DFT results

## C$_{10}$H$_{13}$N$_{3}$O$_{6}$ (P1)
r2SCAN+rVV10 results
electron density of states mass: 7.4 m_e
effective density of conduction states at 300 K: 5.1e+20 per cm³
distance to the next conduction band: 0.04 eV
hole mass: 8.2 m_e
hole density of states mass: 12 m_e
effective density of valence states at 300 K: 1e+21 per cm³

## VGaO$_{3}$ (Cmcm)
r2SCAN+U results
electron density of states mass: 2.6 m_e
effective density of conduction states at 300 K: 1e+20 per cm³
distance to the next conduction band of its spin: 0.24 eV
hole mass: 4.1 m_e
hole density of states mass: 5.7 m_e
effective density of valence states at 300 K: 3.4e+20 per cm³

## NH4TlCl4 (I41/a)
r2SCAN+rVV10 results
electron density of states mass: 0.76 m_e
effective density of conduction states at 300 K: 1.7e+19 per cm³
distance to the next conduction band: 0.60 eV
hole mass: 5.9 m_e
hole density of states mass: 10 m_e
effective density of valence states at 300 K: 8.4e+20 per cm³

## SnSr$_{5}$Se$_{6}$ (C2/m)
r2SCAN+rVV10 results
electron density of states mass: 1.0 m_e
effective density of conduction states at 300 K: 2.5e+19 per cm³
distance to the next conduction band: 0.53 eV
hole mass: 2.7 m_e
hole density of states mass: 4.0 m_e
effective density of valence states at 300 K: 2e+20 per cm³

## AgMg$_{3}$C$_{4}$O$_{12}$ (C2)
DFT-r2SCAN results
electron density of states mass: 6.7 m_e
effective density of conduction states at 300 K: 4.3e+20 per cm³
distance to the next conduction band of its spin: 4.72 eV
hole mass: 16 m_e
hole density of states mass: 17 m_e
effective density of valence states at 300 K: 1.7e+21 per cm³

## Ca$_{3}$TeSe$_{2}$ (Immm)
r2SCAN+rVV10 results
electron density of states mass: 0.90 m_e
effective density of conduction states at 300 K: 2.1e+19 per cm³
distance to the next conduction band: 0.56 eV
hole mass: 0.49 m_e
hole density of states mass: 0.57 m_e
effective density of valence states at 300 K: 1.1e+19 per cm³

## Mn$_{3}$NiO$_{8}$ (R-3m)
r2SCAN+U+rVV10 results
electron density of states mass: 1.6 m_e
effective density of conduction states at 300 K: 5.1e+19 per cm³
distance to the next conduction band of its spin: 0.61 eV
distance to the conduction bottom of the other spin: 0.31 eV
hole mass: 4.0 m_e
hole density of states mass: 14 m_e

## AgBaLiS$_{2}$ (Cmme)
DFT-r2SCAN results
electron density of states mass: 0.47 m_e
effective density of conduction states at 300 K: 8e+18 per cm³
distance to the next conduction band: 0.38 eV
hole mass: 0.75 m_e
hole density of states mass: 1.6 m_e
effective density of valence states at 300 K: 5.1e+19 per cm³

## o-FeLuO$_{3}$
r2SCAN+U results
electron density of states mass: 3.5 m_e
effective density of conduction states at 300 K: 1.6e+20 per cm³
distance to the next conduction band of its spin: 0.00 eV
hole mass: 3.5 m_e
hole density of states mass: 10 m_e
effective density of valence states at 300 K: 8e+20 per cm³

## PtSiS (P2$_{1}$3)
DFT-r2SCAN results
electron density of states mass: 6.3 m_e
effective density of conduction states at 300 K: 3.9e+20 per cm³
distance to the next conduction band: 0.27 eV
hole mass: 0.38 m_e
hole density of states mass: 2.2 m_e
effective density of valence states at 300 K: 8.2e+19 per cm³

## Co$_{2}$Mn$_{3}$TiP$_{6}$O$_{24}$ (P1)
r2SCAN+U results
electron density of states mass: 1.5 m_e
effective density of conduction states at 300 K: 4.8e+19 per cm³
distance to the next conduction band of its spin: 0.18 eV
distance to the conduction bottom of the other spin: 0.82 eV
hole mass: 11 m_e
hole density of states mass: 6.2 m_e

## AgPdIO6 (P-31c)
DFT-r2SCAN results
electron density of states mass: 4.3 m_e
effective density of conduction states at 300 K: 2.3e+20 per cm³
distance to the next conduction band: 0.12 eV
hole mass: 1.7 m_e
hole density of states mass: 3.4 m_e
effective density of valence states at 300 K: 1.6e+20 per cm³

## Re$_{6}$Sr$_{2}$S$_{11}$ (R-3c)
DFT-r2SCAN results
electron density of states mass: 9.7 m_e
effective density of conduction states at 300 K: 7.6e+20 per cm³
distance to the next conduction band: 0.00 eV
hole mass: 1.3 m_e
hole density of states mass: 2.0 m_e
effective density of valence states at 300 K: 6.8e+19 per cm³

## IrBiBa$_{2}$O$_{6}$ (P-1)
DFT-r2SCAN results
electron density of states mass: 3.1 m_e
effective density of conduction states at 300 K: 1.4e+20 per cm³
distance to the next conduction band of its spin: 0.10 eV
hole mass: 3.7 m_e
hole density of states mass: 7.0 m_e
effective density of valence states at 300 K: 4.6e+20 per cm³

## C$_{30}$H$_{22}$ (P-1)
r2SCAN+rVV10 results
electron density of states mass: 5.0 m_e
effective density of conduction states at 300 K: 2.8e+20 per cm³
distance to the next conduction band: 0.27 eV
hole mass: 4.9 m_e
hole density of states mass: 7.3 m_e
effective density of valence states at 300 K: 4.9e+20 per cm³

## NaAgRuCl6 (P-31c)
DFT-r2SCAN results
electron density of states mass: 2.4 m_e
effective density of conduction states at 300 K: 9.3e+19 per cm³
distance to the next conduction band of its spin: 0.18 eV
hole mass: 4.6 m_e
hole density of states mass: 5.6 m_e
effective density of valence states at 300 K: 3.3e+20 per cm³

## K2NaPmBr6 (P21/c)
r2SCAN+rVV10 results
electron density of states mass: 11 m_e
effective density of conduction states at 300 K: 9.1e+20 per cm³
distance to the next conduction band: 0.00 eV
hole mass: 5.0 m_e
hole density of states mass: 4.7 m_e
effective density of valence states at 300 K: 2.6e+20 per cm³

## In$_{2}$YNa$_{3}$O$_{6}$ (C2/m)
DFT-r2SCAN results
electron density of states mass: 0.35 m_e
effective density of conduction states at 300 K: 5.2e+18 per cm³
distance to the next conduction band: 3.57 eV
hole mass: 4.5 m_e
hole density of states mass: 8.7 m_e
effective density of valence states at 300 K: 6.4e+20 per cm³

## NiCu$_{2}$GeO$_{4}$ (P2/m)
r2SCAN+U results
electron density of states mass: 0.58 m_e
effective density of conduction states at 300 K: 1.1e+19 per cm³
distance to the next conduction band of its spin: 1.32 eV
hole mass: 1.9 m_e
hole density of states mass: 2.6 m_e
effective density of valence states at 300 K: 1e+20 per cm³

## LiY3SiS7 (P63)
DFT-r2SCAN results
electron density of states mass: 1.3 m_e
effective density of conduction states at 300 K: 3.7e+19 per cm³
distance to the next conduction band: 0.35 eV
hole mass: 2.4 m_e
hole density of states mass: 4.0 m_e
effective density of valence states at 300 K: 2e+20 per cm³

## KVO$_{2}$(IO$_{3}$)$_{2}$·H$_{2}$O (P2$_{1}$2$_{1}$2$_{1}$)
DFT-r2SCAN results
electron density of states mass: 21 m_e
effective density of conduction states at 300 K: 2.4e+21 per cm³
distance to the next conduction band: 0.00 eV
hole mass: 12 m_e
hole density of states mass: 9.8 m_e
effective density of valence states at 300 K: 7.6e+20 per cm³

## TlCs$_{2}$As (Amm2)
r2SCAN+rVV10 results
electron density of states mass: 1.5 m_e
effective density of conduction states at 300 K: 4.6e+19 per cm³
distance to the next conduction band: 1.33 eV
hole mass: 2.3 m_e
hole density of states mass: 3.9 m_e
effective density of valence states at 300 K: 2e+20 per cm³

## MoCuSbO$_{6}$ (P4$_{2}$nm)
r2SCAN+U results
electron density of states mass: 1.9 m_e
effective density of conduction states at 300 K: 6.4e+19 per cm³
distance to the next conduction band of its spin: 0.00 eV
distance to the conduction bottom of the other spin: 1.12 eV
hole mass: 6.4 m_e
hole density of states mass: 7.4 m_e

## scheelite-type ZnCaF$_{4}$
DFT-r2SCAN results
electron density of states mass: 0.58 m_e
effective density of conduction states at 300 K: 1.1e+19 per cm³
distance to the next conduction band: 3.30 eV
hole mass: 12 m_e
hole density of states mass: 22 m_e
effective density of valence states at 300 K: 2.5e+21 per cm³

## ZnGe$_{2}$VO$_{6}$ (P2$_{1}$/c)
r2SCAN+U results
electron density of states mass: 0.44 m_e
effective density of conduction states at 300 K: 7.2e+18 per cm³
distance to the next conduction band of its spin: 1.56 eV
hole density of states mass: 23 m_e
effective density of valence states at 300 K: 2.7e+21 per cm³
distance to the next valence band of its spin: 0.00 eV

## MgHfF6 (Fm-3m)
DFT-r2SCAN results
electron density of states mass: 1.2 m_e
effective density of conduction states at 300 K: 3.3e+19 per cm³
distance to the next conduction band: 0.05 eV
hole mass: 4.0 m_e
hole density of states mass: 18 m_e
effective density of valence states at 300 K: 1.9e+21 per cm³

## Cu2CdGeSe3S (Cm)
DFT-r2SCAN results
electron density of states mass: 0.073 m_e
effective density of conduction states at 300 K: 4.9e+17 per cm³
distance to the next conduction band: 1.67 eV
hole mass: 0.75 m_e
hole density of states mass: 1.4 m_e
effective density of valence states at 300 K: 4.1e+19 per cm³

## CuSr$_{2}$TeO$_{6}$ (I4/m)
DFT-r2SCAN results
electron density of states mass: 18 m_e
effective density of conduction states at 300 K: 1.8e+21 per cm³
distance to the next conduction band of its spin: 1.60 eV
hole mass: 1.6 m_e
hole density of states mass: 1.7 m_e
effective density of valence states at 300 K: 5.5e+19 per cm³

## CaZnS$_{2}$O$_{8}$ (P-3)
DFT-r2SCAN results
electron density of states mass: 0.54 m_e
effective density of conduction states at 300 K: 9.9e+18 per cm³
distance to the next conduction band: 1.15 eV
hole mass: 3.2 m_e
hole density of states mass: 7.6 m_e
effective density of valence states at 300 K: 5.3e+20 per cm³

## CuBaO$_{2}$ (Cmcm)
DFT-r2SCAN results
electron density of states mass: 6.4 m_e
effective density of conduction states at 300 K: 4.1e+20 per cm³
distance to the next conduction band of its spin: 0.33 eV
hole mass: 12 m_e
hole density of states mass: 19 m_e
effective density of valence states at 300 K: 2.1e+21 per cm³

## KCaSiO3(OH) (P21)
DFT-r2SCAN results
electron density of states mass: 0.51 m_e
effective density of conduction states at 300 K: 9.3e+18 per cm³
distance to the next conduction band: 1.32 eV
hole mass: 2.6 m_e
hole density of states mass: 7.0 m_e
effective density of valence states at 300 K: 4.7e+20 per cm³

## K$_{2}$Cs$_{2}$B$_{10}$O$_{17}$ (C2/c)
DFT-r2SCAN results
electron density of states mass: 0.61 m_e
effective density of conduction states at 300 K: 1.2e+19 per cm³
distance to the next conduction band: 0.88 eV
hole mass: 4.5 m_e
hole density of states mass: 4.8 m_e
effective density of valence states at 300 K: 2.6e+20 per cm³